Calculated properties

CaIn$_{2}$O$_{4}$ (Pnma, #62) was studied in HSE06, where its volume equals 12.6 Å3/atom.
Within HSE06, CdGa$_{4}$As$_{4}$S (R3m, #160) is found to have a volume of 23.4 Å3/atom.